When monoclinic ordered InSe0.5S0.5 (Cm, monoclinic) is calculated with PBE+D3(BJ), the length of lattice vector a is 16.46 Å, the lattice parameter b is 3.948 Å, the lattice constant c is 12.28 Å, the density ρ is 5.143 g/cc, the average nearest-neighbor distance ⟨d_NN⟩ is 2.572 Å and the conventional unit-cell parameter β is 124.2 deg.

When a tin substitutional on indium (site 6 of 6) in monoclinic ordered InP0.5As0.5 (Cm, monoclinic) (8.33% Sn-doped) is calculated with DFT-PBE, the length of lattice vector a is 22.39 Å, the lattice parameter b is 4.313 Å, the lattice constant c is 7.475 Å, the ⟨d⟩ from the doped site to its 4 NNs is 2.652 Å and the relative change in volume per atom is 1.181 %.

We ran DFT-r2SCAN on an yttrium substitutional on magnesium (site 2 of 2) in monoclinic ordered Mg0.4Cd0.2Zn0.4O (Cm, monoclinic) (25% Y-doped) and found that its length of lattice vector a is 11.00 Å, its lattice parameter b is 3.372 Å, its lattice constant c is 8.264 Å, its ⟨d⟩ from the doped site to its 4 NNs is 2.149 Å and its relative change in volume per atom is 5.540 %.

When trigonal Cd2AsCl (P3m1, trigonal) is calculated with DFT-PBE, the length of lattice vector a is 4.513 Å, the lattice constant c is 7.075 Å, the density ρ is 4.461 g/cc, the average nearest-neighbor distance ⟨d_NN⟩ is 2.651 Å and the shortest nearest-neighbor distance is 2.574 Å.

We ran DFT-PBEsol on rhombohedral ordered Ga0.5In0.5N (R-3m, rhombohedral) and found that its length of lattice vector a is 3.138 Å, its lattice constant c is 15.46 Å, its density ρ is 8.031 g/cc, its average nearest-neighbor distance ⟨d_NN⟩ is 2.189 Å and its shortest nearest-neighbor distance is 2.153 Å.

We ran DFT (LDA) on a zirconium substitutional on hafnium in rhombohedral ordered MnHf0.5Ti0.5O3 (R3, rhombohedral) (1 in every 4 substituted) and found that its length of lattice vector a is 5.128 Å, its lattice constant c is 13.97 Å, its ⟨d⟩ from the doped site to its 6 NNs is 2.096 Å and its relative change in volume per atom is 0.193 %.

We ran DFT-r2SCAN on B substituting for C (site 4 of 5) in Al4HfZrC5 (R3m) (1 in 15) and found that its length of lattice vector a is 3.336 Å, its lattice constant c is 41.25 Å, its ⟨d⟩ from the doped site to its 5 NNs is 2.074 Å and its relative change in volume per atom is 1.379 %.

When tetragonal CsAuZrN2 (P-4m2, tetragonal) is calculated with DFT-PBEsol, the length of lattice vector a is 3.937 Å, the lattice constant c is 6.857 Å, the density ρ is 7.018 g/cc, the average nearest-neighbor distance ⟨d_NN⟩ is 2.403 Å and the mean Au–neighbor distance (4 nearest neighbors) is 2.232 Å.

We ran DFT-PBE on a nitrogen substitutional on oxygen (site 2 of 3) in orthorhombic Ta2O5 (Cmmm, orthorhombic) (5% N-doped) and found that its length of lattice vector a is 3.890 Å, its lattice parameter b is 13.15 Å, its lattice constant c is 3.894 Å, its ⟨d⟩ from the doped site to its 3 NNs is 2.091 Å and its relative change in volume per atom is 0.564 %.

When hexagonal Ru4Rh (P63/mmc, hexagonal) is calculated with DFT-PBE, the length of lattice vector a is 2.722 Å and the lattice constant c is 21.53 Å.

When a carbon substitutional on nitrogen (next to 3 Al and 1 Ga) in trigonal Ga5AlN3P3 (P3m1, trigonal) (1 in every 9 substituted) is calculated with DFT-r2SCAN, the length of lattice vector a is 3.487 Å, the lattice constant c is 17.48 Å, the ⟨d⟩ from the doped site to its 4 NNs is 2.049 Å and the relative change in volume per atom is -0.187 %.

We ran DFT-PBEsol on hexagonal HfWN2 (P-6m2, hexagonal) and found that its length of lattice vector a is 2.920 Å, its lattice constant c is 5.835 Å, its density ρ is 15.05 g/cc, its average nearest-neighbor distance ⟨d_NN⟩ is 2.191 Å and its shortest nearest-neighbor distance is 2.151 Å.

When a lead substitutional on molybdenum (site 1 of 2) in orthorhombic ordered Ta0.5Nb0.5MoP2 (Amm2, orthorhombic) (1 in every 6 substituted) is calculated with DFT-r2SCAN, the length of lattice vector a is 3.337 Å, the lattice parameter b is 6.566 Å, the lattice constant c is 11.58 Å, the ⟨d⟩ from the doped site to its 6 NNs is 2.698 Å and the relative change in volume per atom is 4.682 %.

When trigonal HfNbAlC (P-3m1, trigonal) is calculated with DFT-PBE, the length of lattice vector a is 3.200 Å and the lattice constant c is 14.14 Å.

When monoclinic PbSnBr4 (C2/m, monoclinic) is calculated with rev-vdW-DF2, the length of lattice vector a is 12.88 Å, the lattice parameter b is 4.377 Å, the lattice constant c is 7.580 Å, the density ρ is 5.119 g/cc, the average nearest-neighbor distance ⟨d_NN⟩ is 3.022 Å and the conventional unit-cell parameter β is 101.3 deg.

When trigonal In3AsSb2 (P-3m1, trigonal) is calculated with DFT-PBEsol, the length of lattice vector a is 4.122 Å and the lattice constant c is 10.53 Å.

We ran DFT-PBE on a (100) film of SnO2 (about 7 Å thick) and found that its length of lattice vector a is 3.230 Å, its lattice parameter b is 4.816 Å, its average nearest-neighbor distance ⟨d_NN⟩ is 2.050 Å and its thickness excluding van der Waals radii is 7.008 Å.

When Ge2SeTe (P21/m) is calculated with rev-vdW-DF2, the length of lattice vector a is 4.277 Å, the lattice parameter b is 4.087 Å, the lattice constant c is 11.80 Å, the density ρ is 5.711 g/cc, the average nearest-neighbor distance ⟨d_NN⟩ is 2.683 Å and the conventional unit-cell parameter β is 97.19 deg.

We ran DFT-PBEsol on HfNiGeSi (Pmn21) and found that its length of lattice vector a is 3.882 Å, its lattice parameter b is 5.728 Å, its lattice constant c is 5.307 Å, its density ρ is 9.509 g/cc, its average nearest-neighbor distance ⟨d_NN⟩ is 2.438 Å and its shortest nearest-neighbor distance is 2.330 Å.

When a copper substitutional on silicon (site 1 of 2) in monoclinic NbTi3Si2Ge2 (Pm, monoclinic) (1 in every 8 substituted) is calculated with DFT-PBE, the length of lattice vector a is 4.475 Å, the lattice parameter b is 3.652 Å, the lattice constant c is 7.647 Å, the ⟨d⟩ from the doped site to its 12 NNs is 2.796 Å and the relative change in volume per atom is -0.873 %.

We ran DFT-PBEsol on a germanium substitutional on aluminum (site 2 of 2) in monoclinic ordered In0.25Ga0.25Al0.5N (Pm, monoclinic) (12.5% Ge-doped) and found that its length of lattice vector a is 5.278 Å, its lattice parameter b is 3.225 Å, its lattice constant c is 5.631 Å, its ⟨d⟩ from the doped site to its 4 NNs is 1.912 Å and its relative change in volume per atom is 1.329 %.

When a (11-20) film of YGa2 (about 13 Å thick) is calculated with DFT-PBE, the length of lattice vector a is 4.118 Å, the lattice parameter b is 7.302 Å, the average nearest-neighbor distance ⟨d_NN⟩ is 2.713 Å and the thickness excluding van der Waals radii is 11.11 Å.

We ran DFT-PBE on a (110)-oriented film of Li (ca. 7 Å thick) and found that its length of lattice vector a is 3.438 Å, its lattice parameter b is 4.861 Å, its average nearest-neighbor distance ⟨d_NN⟩ is 2.890 Å and its thickness excluding van der Waals radii is 4.648 Å.

We ran DFT-PBEsol on hexagonal Ti5Si3 (P63/mcm, hexagonal) and found that its length of lattice vector a is 7.406 Å and its lattice constant c is 5.073 Å. Experiment gives Ti5Si3 (P63/mcm) a = 7.44, c = 5.13 Å (hexagonal).

When orthorhombic MnVO4 (Pmn21, orthorhombic) is calculated with DFT-PBE, the length of lattice vector a is 2.865 Å, the lattice parameter b is 9.339 Å and the lattice constant c is 4.769 Å.

When an arsenic substitutional on sulfur (site 2 of 4) in trigonal ordered AlSe0.5S0.5 (P3m1, trigonal) (1 in every 12 substituted) is calculated with r2SCAN+D3(BJ), the length of lattice vector a is 3.667 Å, the lattice constant c is 32.06 Å, the ⟨d⟩ from the doped site to its 3 NNs is 2.403 Å and the relative change in volume per atom is 0.459 %.

We ran DFT-PBEsol on a lead substitutional on indium (site 1 of 3) in trigonal ordered In0.75Al0.25N (P3m1, trigonal) (1 in every 12 substituted) and found that its length of lattice vector a is 3.437 Å, its lattice constant c is 11.28 Å, its ⟨d⟩ from the doped site to its 4 NNs is 2.216 Å and its relative change in volume per atom is 1.467 %.

We ran DFT-PBE on a tin substitutional on antimony (next to 1 Al and 3 Ga) in trigonal GaAl2AsSb2 (P3m1, trigonal) (1 in every 8 substituted) and found that its length of lattice vector a is 4.270 Å, its lattice constant c is 10.58 Å, its ⟨d⟩ from the doped site to its 4 NNs is 2.648 Å and its relative change in volume per atom is -0.004 %.

When monoclinic ordered Cd0.5Mg0.25Zn0.25S0.75Te0.25 (Pm, monoclinic) is calculated with DFT-r2SCAN, the length of lattice vector a is 6.770 Å, the lattice parameter b is 4.190 Å and the lattice constant c is 7.181 Å.

We ran DFT-PBEsol on GaBSb2 (R3m) and found that its length of lattice vector a is 3.990 Å and its lattice constant c is 19.95 Å.

We ran DFT-PBEsol on Cu substituting for Ni in LuNi2B2C (I4/mmm) (25% Cu) and found that its length of lattice vector a is 3.432 Å, its lattice constant c is 10.63 Å, its ⟨d⟩ from the doped site to its 4 NNs is 2.133 Å and its relative change in volume per atom is 1.562 %.

When monoclinic HfSnTe3S (Pm, monoclinic) is calculated with PBE+D3(BJ), the length of lattice vector a is 6.427 Å, the lattice parameter b is 3.806 Å, the lattice constant c is 7.152 Å, the density ρ is 6.759 g/cc, the average nearest-neighbor distance ⟨d_NN⟩ is 2.737 Å and the conventional unit-cell parameter β is 90.14 deg.